Calculations on a Hf atom (in Br3Hf; bonded to 3 Br, and to 4 N of the surface) of the adsorbed product of the step N-H* + HfBr4 → N-HfBr3* + HBr on β-Si3N4(0001) with 6.0 NH2 and 6.0 NH per nm² (coverage 0.67 per nm²) with r2SCAN ΔSCF on r2SCAN+rVV10 geometries (remark: not checked against measurements; the product may have lower forms; less sure for a transition metal in a compound) yield an initial-state part of the Hf 4f7/2 shift (relative to Hf bonded to 4 Br in gaseous HfBr4) of -2.46 eV.
Calculations on an In atom (neighbours O at 2.04, 2.07, 2.09 and 2.10 Å; nearest metal Ga at 3.17 Å; 2.56 Å from the defect) at an O vacancy (charge +1; the missing O was bonded to 3 In and 1 Ga; nearest metals In at 1.9 Å, In at 2.1 Å, Ga at 2.4 Å, In at 2.6 Å and In at 3.8 Å) in amorphous In-Ga oxide (In:Ga = 1:1) with r²SCAN (remark: a learned potential made the glass; this form is never the stable one in HSE06) yield a net s spin on the atom (in its PAW sphere) of 0.003 electrons, a net p spin on the atom (in its PAW sphere) of 0.003 electrons and a net d spin on the atom (in its PAW sphere) of 0.002 electrons.
With DD-PBE0, we obtain for substitutional N at the O site in amorphous InGaZnO4 quenched at 3 K/ps (at an O site originally bonded to Ga at 1.82 Å, Zn at 1.91 Å, In at 2.07 Å) (remark: a learned potential made the glass; not checked against measurements, and a related check on crystals missed; one site in one model) a transition level below conduction band (+1/-1) of 1.03 eV and a transition level above valence band (+1/-1) of 2.48 eV.
With PBEsol + Boltzmann transport, we obtain for osmium (Os) (space group P63/mmc) a phonon-limited resistivity at 373 K (along a) of 10.1 μΩ cm, a phonon-limited resistivity at 373 K (along c) of 6.86 μΩ cm and a phonon-limited resistivity at 373 K (averaged over directions) of 8.73 μΩ cm.
With r2SCAN on r2SCAN+rVV10 geometries, we obtain for one H2 molecule in fluorosilicate glass (SiOF) with 7% F (modelled as Si36F8O68) (at one cell's lowest site, centred 2.77 Å from the nearest atom of the undisturbed glass, closest contact H to F 2.61 Å) (remark: not checked against measurements; the glass is a bond-switching model) a solution energy (from the free gas, negative if bound) of -0.03 eV.
Calculations on Ru interstitial in hydrogenated amorphous silicon nitride (a-SiN:H, 20 at.% H) (charge +1, Fermi level at mid-gap, mean over cells' lowest sites) with r²SCAN (remark: not checked against measurements; the glass is a bond-switching model; the glass settled further in some cells) yield a solution energy (against bulk Ru) of 2.91 eV and a solution energy (against a free Ru atom) of -3.36 eV.
With LC-ωPBE-D3(BJ)/SMD//B3LYP-D4 with no outer waters, we obtain for the reaction [Ga(H2O)6]³⁺ + C7H3NO4²⁻ ⇌ [Ga(C7H3NO4)(H2O)3]⁺ + 3 H2O in aqueous solution (ligand, in any protonation state: dipicolinate) (remark: the same calculation in ωB97M-V/SMD missed its lab check; the method's mean absolute error on like measurements is 8.8 log units) a log10 of the binding constant at 25 °C of 31.8.
With r2SCAN+rVV10//rev-vdW-DF2, we obtain for O abstraction from adsorbed cyclo[CH(O)CHCHCHCH] by the Ni(111) surface to form Cp(ads) and O(ads) (remark: the same calculation in rev-vdW-DF2 missed its lab check) an activation barrier from the adsorbed reactant of 0.46 eV.
Calculations on Nb_i in diamond cubic silicon (space group Fd-3m) (net spin 2 μB at charge +1 and 1 μB at charge 0) with DD-r2SCAN (remark: such values missed their lab check) yield an emission width at 0 K (electron capture at charge +1) of 0.10 eV and an emission width at 0 K (hole capture at charge 0) of 0.10 eV.
Calculations on the gas-phase ligand exchange RuCp2 + Al(CH3)3 → Ru(CH3)Cp + Al(CH3)2Cp with collision-limit rate theory on PW6B95-D3(BJ)//ωB97X-D3(BJ) (remark: not checked against measurements; no saddle was found, and the real rate may be far lower; one step's saddle wasn't found in DFT) yield a log10 of an upper bound on the rate constant in cm³ molecule⁻¹ s⁻¹ (100 °C, high-pressure limit) of -47.9, a log10 of an upper bound on the rate constant in cm³ molecule⁻¹ s⁻¹ (200 °C, high-pressure limit) of -39.2, a log10 of an upper bound on the rate constant in cm³ molecule⁻¹ s⁻¹ (300 °C, high-pressure limit) of -33.5 and a log10 of an upper bound on the rate constant in cm³ molecule⁻¹ s⁻¹ (400 °C, high-pressure limit) of -29.5.
Calculations on V_Ga in zinc-blende gallium arsenide (space group F-43m) (net spin 2 μB at charge -1 and 1 μB at charge -2) with DD-r2SCAN (remark: from an extrapolated curve; such barriers missed their lab check, and real ones can be far lower) yield a classical capture barrier from the configuration-coordinate curves (electron capture at charge -1) of 0.50 eV, a Marcus capture barrier (electron capture at charge -1) of 0.80 eV, a classical capture barrier from the configuration-coordinate curves (hole capture at charge -2) of 0.44 eV and a Marcus capture barrier (hole capture at charge -2) of 0.25 eV.
With GGA-PBEsol, we obtain for a vacancy on the hcp Ru(10-12) surface (in a larger cell of 128 sites, ideal cut, lowest-energy termination) (remark: the same calculation in r2SCAN missed its lab check on pure metals' adatoms) a migration barrier (along [010]) of 1.24 eV and a migration barrier (across [010]) of 2.65 eV.
Calculations on the gas-phase reaction GeCl3(NEt2) → GeCl3(NHEt) + C2H4 with PBE0-D3(BJ) yield a magnitude of the transition state's imaginary frequency of 1077 cm-1, a C-H distance in the transition state (breaking bond) of 1.742 Å, a N-C distance in the transition state (breaking bond) of 1.608 Å and a N-H distance in the transition state (forming bond) of 1.132 Å.
With ωB97M-V/C-PCM//B3LYP-D4, we obtain for the reaction of HF2⁻ with the cyclic Si(OH)2O(SiH2O) cluster in water (strained SiO2 model, breaking the Si–O bond of Si(OH)2-O) (3 further explicit waters, etchant at 1 mol/L, associative path) (remark: this method missed its lab check; the change with temperature is unreliable) a log10 of the Eyring rate per bond in s⁻¹ (80 °C, 1 mol/L of etchant) of 8.1.
With PBE0-D3(BJ), we obtain for the gas-phase reaction SiMe3(NHSiMe3) + HF → SiMe2F(NHSiMe3) + CH4 a magnitude of the transition state's imaginary frequency of 832 cm-1, a F-H distance in the transition state (breaking bond) of 1.233 Å, a Si-C distance in the transition state (breaking bond) of 2.167 Å, a C-H distance in the transition state (forming bond) of 1.293 Å and a Si-F distance in the transition state (forming bond) of 2.092 Å.
With PBE0-D3(BJ), we obtain for the gas-phase reaction SnCl4(NH3) → SnCl4 + NH3 (remark: not checked against measurements) a bond dissociation enthalpy at 298 K of 62.2 kJ/mol and a reaction entropy at 298 K and 1 bar of 133 J/(mol K).